Calculated properties

r²SCAN predicts that neutral V_B (next to 5 B and 1 C) in rhombohedral boron carbide (periodic cell with 60 atoms) has a mean outward relaxation of the nearest neighbours around the defect of 0.075 Å and a greatest distance moved by any host atom of 0.248 Å.
PBE+D3(BJ) gives neutral V_Se (site 1 of 2) in Hf3S4Se2 (P3m1, trigonal) (periodic cell with 36 atoms) a mean outward relaxation of the nearest neighbours around the defect of 0.054 Å and a greatest distance moved by any host atom of 0.054 Å.
r²SCAN predicts that a neutral In-on-Ga antisite (site 2 of 3) in InGa3O6 (Cm) (30-atom cell) has a mean outward relaxation of the nearest neighbours around the defect of 0.162 Å and a greatest distance moved by any host atom of 0.180 Å.
r²SCAN predicts that a neutral S-on-Se antisite (site 2 of 2) in Hg6SSe2Te3 (P3m1) (36-atom cell) has a mean outward relaxation of the nearest neighbours around the defect of -0.086 Å and a greatest distance moved by any host atom of 0.110 Å.
GGA-PBE predicts that neutral Au_Cu in Cu4AuY (F-43m, cubic) (periodic cell with 24 atoms) has a mean outward relaxation of the nearest neighbours around the defect of 0.067 Å and a greatest distance moved by any host atom of 0.087 Å.
GGA-PBEsol predicts that neutral Ga_As (next to 4 Al) in Al3GaN2As2 (R3m, rhombohedral) (periodic cell with 32 atoms) has a mean outward relaxation of the nearest neighbours around the defect of 0.019 Å and a greatest distance moved by any host atom of 0.095 Å.
GGA-PBEsol predicts that a neutral In vacancy in zinc-blende InP (F-43m) (32-atom cell) has a mean outward relaxation of the nearest neighbours around the defect of -0.215 Å and a greatest distance moved by any host atom of 0.215 Å.
GGA-PBEsol predicts that a neutral Si vacancy in Zr3Cu4Si2 (P31m) (27-atom cell) has a mean outward relaxation of the nearest neighbours around the defect of 0.062 Å and a greatest distance moved by any host atom of 0.063 Å.
PBE+D3(BJ) predicts that neutral V_S (site 7 of 7) in Sn4S7Se (Pm, monoclinic) (periodic cell with 24 atoms) has a mean outward relaxation of the nearest neighbours around the defect of 0.016 Å and a greatest distance moved by any host atom of 0.685 Å.
r²SCAN+D3(BJ) predicts that a neutral Se-on-W antisite in WMoSe4 (P-6m2) (24-atom cell) has a mean outward relaxation of the nearest neighbours around the defect of 0.085 Å and a greatest distance moved by any host atom of 0.149 Å.
r²SCAN gives neutral V_Nb (site 2 of 3) in Nb3TaN4 (Cm, monoclinic) (periodic cell with 24 atoms) a mean outward relaxation of the nearest neighbours around the defect of 0.134 Å and a greatest distance moved by any host atom of 0.157 Å.
r²SCAN predicts that neutral V_Sr in CaSr (P4/mmm, tetragonal) (periodic cell with 32 atoms) has a mean outward relaxation of the nearest neighbours around the defect of -0.049 Å and a greatest distance moved by any host atom of 0.197 Å.
GGA-PBE predicts that neutral Pd_Ni (next to 4 Ni and 8 Pd) in Ni3Pd2 (I4/mmm, tetragonal) (periodic cell with 25 atoms) has a mean outward relaxation of the nearest neighbours around the defect of 0.041 Å and a greatest distance moved by any host atom of 0.055 Å.
GGA-PBEsol gives neutral V_N (next to 2 In and 4 Lu) in InLu3N4 (C2/m, monoclinic) (periodic cell with 32 atoms) a mean outward relaxation of the nearest neighbours around the defect of 0.051 Å and a greatest distance moved by any host atom of 0.119 Å.
PBE+D3(BJ) gives neutral V_Se (site 5 of 5) in MoW3S3Se5 (P3m1, trigonal) (periodic cell with 36 atoms) a mean outward relaxation of the nearest neighbours around the defect of -0.059 Å and a greatest distance moved by any host atom of 0.068 Å.
GGA-PBEsol predicts that neutral V_Hf in NiHfGe (I-4m2, tetragonal) (biaxially strained by +2% in the (001) plane (ordered-cell indices), supercell of 24 atoms) has a mean outward relaxation of the nearest neighbours around the defect of -0.031 Å and a greatest distance moved by any host atom of 0.074 Å.